At the non-spin-polarized r²SCAN+rVV10//rev-vdW-DF2 level, the step from cyclo[CH2CH2CHCHCH2CHCHCH]* and O* (initial state) to cyclo[CH2CHCHCH2CHCHCHCH]* and OH* (final state) on the Rh(100) facet (remark: the same calculation in rev-vdW-DF2 missed its lab check; these minima needn't be the lowest) shows a forward barrier height from the neighbouring reactant-side minimum to the transition state of 0.950 eV and a reverse activation energy relative to the adjacent product-side local minimum of 1.274 eV.
According to r²SCAN+rVV10, an isolated Ti adatom at the A-type step (square microfacet) of Os(0001) (remark: this method missed its lab check on barriers; the program warned about an electronic state) has a hopping barrier for interlayer transport down the step, measured from the upper-edge site of 0.714 eV and a step-descent barrier by exchange, from the upper step edge of 1.022 eV.
At the HSE06 ΔSCF level, an O atom (bonded to 1 H at 0.99 Å, 1 Zn at 2.13 Å, 1 Hf at 2.20 Å and 1 In at 2.37 Å; bonded to the added H; 0.6 Å into the amorphous In3GaZn2O8 from the interface) at an O vacancy with added H (charge +3; 1.1 Å into the amorphous In3GaZn2O8 from the interface) in a stack of amorphous In3GaZn2O8 with an amorphous HfO2 overlayer (remark: atoms' shifts narrowly missed their lab check; one small model of the interface; includes a wider rearrangement of the stack; atoms move off their sites; the passivant doesn't stay bonded at the defect) shows an O 1s binding energy shift relative to the average inside the defect-free amorphous In3GaZn2O8 of 1.98 eV.
At the DFT-HSE06 level, Ta on Al's site in alpha-Al2O3 (R-3c) (charge 0, spin 1, about C3 symmetry, nucleus: Al with 6 O at 1.84 to 1.97 Å, 2.85 Å from the atom with the most spin, mean of 3 alike) (remark: the isotropic part lacks core polarization) shows a principal ²⁷Al hyperfine coupling of smallest magnitude of 0.27 MHz, a ²⁷Al principal hyperfine constant A_ii (middle in magnitude) of 0.36 MHz and a largest-magnitude principal value of the ²⁷Al hyperfine tensor of 2.39 MHz.
At the level of a mean-field microkinetic model on r²SCAN+rVV10//rev-vdW-DF2 (worse than guessing on published processes), thermal ALD of NiSi with a NiCl2 half-cycle followed by a SiH2I2 half-cycle on Ni/Si-terminated NiSi(010), axis setting b < a < c (doses: 10 Pa for 2 s then 100 Pa for 10 s, with 5 s purges) (remark: this model missed its lab check; growth may be false or begin too cold, as the functionals may put it too far downhill; growth from the precursor alone may be false; some by-products' volatility is assumed; saturation is unsure, as dense layers rebuild the surface; no growth of NiSi, with solid NiCl2 favoured) shows a net Ni gain per ALD cycle at a substrate temperature of 100 °C of 0.00 atoms/nm² and a net Si gain per ALD cycle at a substrate temperature of 100 °C of 0.00 atoms/nm².
At the DFT-HSE06 level, Ag on Al's site in wurtzite AlN (P63mc) (charge 0, spin 1, about C1 symmetry, nucleus: Al with 4 N at 1.88 to 1.90 Å, 4.6 Å from the atom with the most spin) (remark: the isotropic part lacks core polarization) shows a principal ²⁷Al hyperfine coupling of smallest magnitude of -7.57 MHz, a ²⁷Al principal hyperfine constant A_ii (middle in magnitude) of -8.48 MHz and a largest-magnitude principal value of the ²⁷Al hyperfine tensor of -8.77 MHz.
At the DD-PBE0 on HSE06 geometries level, a beryllium–carbon defect pair (Be(C)–C(i)) in cubic diamond (C) (charge -1, spin 1/2, about C1 symmetry, nucleus: C with 4 C at 1.45 to 1.58 Å, 2.15 Å from the atom with the most spin) (remark: this charge is never the stable one) shows an isotropic HFCC for ¹³C of 75.1 MHz, an axial component b of the carbon-13 hyperfine tensor (A∥ = a + 2b) of 5.38 MHz and a site spin magnetisation (Voronoi-cell integration) of 0.043 electrons.
At the PBEsol ΔSCF on r²SCAN+rVV10 geometries level, a C atom (bonded to H, 2 C and Mg; one of 3 alike) of intact adsorbed MgCp2 on pristine monoclinic ZrO2(-111) (0.75 nm⁻² coverage) (remark: not checked against measurements; partly dissociated, with a bond stretched by over 18%) shows a chemical shift of the C 1s binding energy against C with H, 2 C and Mg neighbours in magnesocene vapour of -0.83 eV.
According to r²SCAN molecular dynamics, the recoil ejection of O from the surface of initially bare cubic TaN(100), then modified (N replaced by O: 5.2 per nm²) (primary knock-on atom O in the topmost position, 2 O–Ta bonds to the slab, directed along the normal toward vacuum, 0.77 nm² cell, 0 K) (remark: not checked against measurements; r2SCAN probably overstates the slab's magnetism) has a minimum recoil energy for ejection of 8.87 eV and a ratio of threshold recoil energy to frozen-atom removal energy of 1.08.
At the r²SCAN molecular dynamics level, the recoil ejection of SiH from the surface of surface formed when 1.7 H atoms per nm² are added to clean Si(100) with p(2×2) dimer buckling (9.505 eV of recoil energy imparted along the outward normal to the entire SiH moiety, attached via 3 Si–Si bonds with its Si lying 1.38 Å beneath the topmost atom, 1.18 nm² simulation cell, 0 K, single run) shows a maximum pull-back force F_max(SiH) of 4.57 eV/Å, a SiH height relative to its initial position at maximum force of 1.06 Å, a SiH exit angle relative to the normal as it clears the surface of 34 degrees, an in-plane translational energy of SiH on leaving the surface of 0.47 eV, a rovibrational kinetic energy of SiH as it clears the surface of 0.07 eV and a slab KE as the SiH fragment clears the surface of 0.74 eV.
According to DFT-r2SCAN, the C vacancy at the undissociated screw dislocation in cubic SiC (F-43m) (Burgers vector 1/2⟨110⟩, line along ⟨110⟩, core structure: glide set, reconstructed with a double period, one defect per 12.3 Å of line) has a distance from the dislocation core center to the most stable site, q = +2 of 0.6 Å and a percentage excess in Voronoi volume, in the pristine core, at its preferred site in charge state +2 of -5.6 %.
At the DFT-r2SCAN level, mercury substituting for tin in rutile SnO2 (most stable configuration of each charge state) (remark: the supercell may bias an open shell's anisotropy; not checked against measurements) shows a ∂E^f/∂ε_biax, (001) plane, tensile ε > 0, q = +1, E_F = VBM of 44 meV/% and a slope of defect formation energy vs. tensile strain, uniaxial stress along [100], charge +1, Fermi level at the valence band edge of 9 meV/%.